Ge₇Si₅ (space group P1, #1) by PBE → calculated widest band gap in the vicinity of the Fermi level 0.587 eV, calculated energy gap between occupied and unoccupied states 0.587 eV